Simulation summary

We ran PBEsol ΔSCF on r2SCAN+rVV10 geometries on a surface Ru atom (bonded to 6 Al and 4 Ru, and to C and Ga of the adsorbate; 0.2 Å above the adsorbate-free surface's top heavy atom; one of 2 alike) beside intact adsorbed GaMe3 on clean RuAl(110) slab (coverage 1.00 per nm²) (remark: its lab check passed, but had no case like this; at best metastable, as a reacted form is lower) and found that its core-level Ru 3d5/2 binding-energy shift (relative to the substrate's own line) is 0.13 eV.